First-principles data

When the third intermediate in the aqueous cleavage of the Si-O bond of SiF3-OSi(NH2)3 (a cluster model of silicon oxynitride) by HF with H3O⁺ (3 further explicit waters, etchant at 1 mol/L, its parts already together, associative path; at this point: adduct) is calculated with ωB97M-V/SMD//B3LYP-D4, the Si-O Wiberg bond order (bond to the leaving group) is 0.47, the intrinsic atomic orbital charge on the central Si is 1.96 e and the intrinsic atomic orbital charge on the leaving O is -0.99 e.